Calculated properties

ωB97X-D3(BJ) gives the reactant complex of the gas-phase oxidative addition CuCp + SiH2Cl2 → Cu(SiH2Cl)CpCl (S = 0) a S − S(separated reactants) at 298 K and 1 bar of -144.3 J/(mol K), a Cu–H bond length (additional bond between the reactants) of 1.54 Å, a MBO of the extra Cu–H bond between the two reactants of 0.47 and a Hirshfeld charge of the first reactant fragment of 0.08 e.

LC-ωPBE-D3(BJ)/SMD//B3LYP-D4 gives the aqueous cleavage of the B-O bond of BF2-OSi(OH)3 (a cluster model of borosilicate glass) by HO2⁻ (keeping its O-O bond) (associative attack at 1 molar etchant, with 3 more water molecules included explicitly) (remark: this method missed its lab check; no saddle was found, so a constrained structure stands in for it) a ΔG‡(TS1) relative to separated reactants (B–O formation + 2 H transfers, 25 °C) of -10.0 kJ/mol and a G(TS3, B-O breaking) − ΣG(isolated reactants) at 25 °C of 2.2 kJ/mol.

HSE06-D3(BJ) on r2SCAN+rVV10 geometries gives one Cl2 molecule on free-standing monolayer h-BN with a triangular 16-atom hole (ten B and six N) whose 12 rim atoms are replaced by O (relaxed defect asymmetric between its two sides, one designated the upper) (remark: r2SCAN+rVV10 missed its lab check on the few such cases measured) an adsorption energy (in its physisorption well on the way in from above, negative if bound) of -0.227 eV.

G0W0@r2SCAN + r2SCAN relaxation energies predicts that Ag on B's site in Al7BN8 in Cm (an ordered alloy) (remark: less sure for a partly filled d or f shell; the host's gap may be too narrow; not converged with the cell's size; not checked against measurements) has a (-/2-) level relative to the valence band maximum of 2.31 eV.

harmonic transition-state theory on RPBE//rev-vdW-DF2 predicts that adsorbed Rh(acac)(CO)2 → adsorbed Rh(CO)2 + adsorbed acac on Rh(111) pre-covered by CO at 7.6 nm⁻² (1.57 nm² cell, acac: acetylacetonate) (remark: the barrier may be far too high, as the path may not begin at the reactant's lowest pose; the barrier may be far too high, as the top wasn't joined to the reactant; no saddle, as the path falls straight to the products; may be too fast, as any rise to the separated fragments isn't counted) has a log₁₀ of the reaction probability per gas-surface collision at 300 °C, without blocking by the layer of -33.1.

harmonic transition-state theory on r2SCAN+rVV10//rev-vdW-DF2 gives the reaction Zr(CH3)2Cp2* → Zr(CH3)2(Cp)* + (Cp)* on Al-terminated D023-ZrAl3(110) (remark: the same calculation in rev-vdW-DF2 missed its lab check on barriers; the barrier may be far too high, as the path may not begin at the reactant's lowest pose; the saddle is mainly another motion than the bond's breaking) a decadic logarithm of the forward rate coefficient in s⁻¹ at 200 °C of -2.0, a decadic logarithm of the forward rate coefficient in s⁻¹ at 300 °C of 0.6, a decadic logarithm of the forward rate coefficient in s⁻¹ at 400 °C of 2.4, a log10(k_rev/s⁻¹) at 300 °C, per site at unit coverages of -6.9 and a log10 of the probability of reaction per surface impingement from the gas at 300 °C of -10.8.

DFT (r2SCAN) predicts that an O atom (neighbours Zn at 1.90 Å (which has 4 O), Zn at 1.98 Å (4 O), Zn at 2.04 Å (4 O), Zn at 2.05 Å (5 O)) in a-In-Zn-O (cation ratio In:Zn = 1:3) (undefected host, quenched structure no. 5) (remark: not checked against measurements; a learned potential made the glass) has an O 1s XPS binding energy shift (initial-state approximation) referenced to the mean of all O sites in the defect-free film of -0.28 eV.

r2SCAN-D4/SMD//B3LYP-D4 gives the aqueous reaction HF + Cd(OH)(SeH)(H2O)2 → CdF(OH)(H2O)2 + SeH2 (undissociated molecules at 1 mol/L in pure water, no explicit solvent) (remark: checked against only a few measurements; the continuum hydrates HF too weakly) a ΔG at 25 °C of 41.6 kJ/mol.

r2SCAN with a full core hole gives an O atom (neighbours Zn at 1.92 Å (which has 4 O), Zn at 1.93 Å (4 O), In at 2.25 Å (5 O), In at 2.58 Å (6 O)) in a-In-Zn-O (cation ratio In:Zn = 1:2) (non-defective cell, melt-quench realization 4, spectrum broadened by 1 eV, photon energies calibrated using the experimental ZnO peak) (remark: such values missed their lab check; a learned potential made the glass) an onset energy of the oxygen K-edge NEXAFS spectrum at the 0.25 Mb level of 531.11 eV, a spectral centroid E_c of the oxygen K-edge absorption in the range 528 to 548 eV of 538.55 eV, a position of the 1st of 3 absorption peaks at the O K edge of 534.6 eV, an absorption peak position E_peak at the O K edge (peak 2 of 3) of 539.6 eV and an O K-edge absorption peak energy (3rd of 3 peaks) of 545.4 eV.

LAK with a full core hole on r2SCAN geometries predicts that an O atom (neighbours Zn at 2.02 Å (which has 4 O), Ga at 2.07 Å (5 O), Zn at 2.10 Å (4 O), In at 2.21 Å (5 O); 3.83 Å from the defect) at an O vacancy (charge +2; the missing O was bonded to 4 Zn; nearest metals Zn at 2.0 Å, Zn at 2.1 Å, Zn at 2.1 Å, Zn at 2.3 Å and Ga at 3.3 Å) in amorphous In-Ga-Zn oxide (In:Ga:Zn = 5:1:6) (1 eV broadening, energy scale calibrated to ZnO's measured peak) (remark: such values missed their lab check; a learned potential made the glass) has an onset energy of the oxygen K-edge NEXAFS spectrum at the 0.25 Mb level of 531.02 eV, a spectral centroid E_c of the oxygen K-edge absorption in the range 528 to 548 eV of 538.40 eV, a position of the 1st of 6 absorption peaks at the O K edge of 531.9 eV, an absorption peak position E_peak at the O K edge (peak 2 of 6) of 534.3 eV, an O K-edge absorption peak energy (3rd of 6 peaks) of 535.9 eV and an O K-edge XAS peak position (4th of 6 peaks) of 537.7 eV.

DFT (r2SCAN) gives an In atom (bonded to 6 O at 2.15 to 2.28 Å) in amorphous indium gallium zinc oxide with an atomic ratio of In:Ga:Zn = 3:1:1 (undefected host, quenched structure no. 5) (remark: such values missed their lab check, which had only other elements; a learned potential made the glass) a C_Q(¹¹⁵In) of -122 MHz and an electric field gradient asymmetry parameter of 0.77.

DFT (r2SCAN) predicts that B (interstitial) at the CSL interface between WSi2(110) (tetragonal) and TaN(0001) (WC prototype, Ta-terminated) (areal solute density 1/0.71 nm⁻², commensurate 4:9 surface cells, θ = 0.2°, ε(TaN) = 3.1%, 2.3%) (remark: this method missed its lab check; an idealized interface, with no sites tried inside the TaN; the host has moments that may be an artifact; the conductor would break within itself first) has a Rice-Wang strengthening energy per solute atom (positive = strengthening, negative = embrittling), solute remaining on the TaN surface of -0.74 eV and a W_sep(segregated) − W_sep(clean) per unit area, solute on the TaN fracture surface of -0.17 J m⁻².

PBEsol ΔSCF on r2SCAN+rVV10 geometries predicts that a C atom (in C12H29N3Ta; bonded to 3 H and C; one of 7 alike) of the adsorbed product of the step O-H* + Ta(NtBu)(NEt2)3 → O-Ta(NtBu)(NEt2)2* + HNEt2 on amorphous HfO2 with 6.7 OH per nm² (coverage 0.84 per nm²) (remark: not checked against measurements; one small patch, and a learned potential made the glass; the product may have lower forms) has a core-level C 1s binding-energy shift (relative to C bonded to 3 H and C in gaseous Ta(NtBu)(NEt2)3, C-C 1.53 Å) of -0.73 eV.

r2SCAN ΔSCF on r2SCAN+rVV10 geometries predicts that a surface Al atom (bonded to 3 N, and to C of the adsorbate; level with the adsorbate-free surface's top heavy atom) beside intact adsorbed GaEt3 on bare AlN(10-10) (coverage 1.08 per nm²) (remark: its lab check passed, but had no case like this; at best metastable, as a reacted form is lower) has a ΔE_B(Al 2p3/2) relative to the substrate line of 0.59 eV, an initial-state component of the Al 2p3/2 binding energy shift with respect to the substrate line of 0.56 eV and a relaxation contribution to the Al 2p3/2 chemical shift with respect to the substrate peak of 0.03 eV.

transition-state theory on r2SCAN+rVV10 predicts that one NH3 molecule in a-SiOₓ (x = 1.75, Si40O70 model) (at one cell's bottleneck, in a ring of 8 Si and 7 O atoms, centred 2.39 Å from the nearest atom of the undisturbed glass, closest contact H to O 1.98 Å) (remark: not checked against measurements; the glass is a bond-switching model; uncertain by an order of magnitude or more; a real film may be far more permeable) has a log_10 of the 200 °C dilute-gas permeability through that cell, expressed in mol s⁻¹ m⁻¹ Pa⁻¹ of -18.5, a log_10 of the 400 °C dilute-gas permeability through that cell, expressed in mol s⁻¹ m⁻¹ Pa⁻¹ of -17.4 and a log_10 of the 900 °C dilute-gas permeability through that cell, expressed in mol s⁻¹ m⁻¹ Pa⁻¹ of -16.2.

ωB97M-V/SMD//B3LYP-D4 predicts that the fourth transition state (TS4) of OH⁻ attack on the Si-O bond of the SiO2 model cluster Si(OH)2F-OSiH3 in water (6 further explicit waters, etchant at 1 mol/L, associative path; at this point: Si-O breaks) has a Si-O Wiberg bond order (bond to the leaving group) of 0.21, an intrinsic atomic orbital (IAO) charge on the Si center of 1.93 e and an IAO atomic charge on the departing O atom of -1.04 e.